Calculated properties

MgAg2Cu, (100) film, about 10 Å thick ({110} on the underlying tetragonal axes), with Cd for the outermost Ag
functional: HSE12s+SOC
work function: 3.94 eV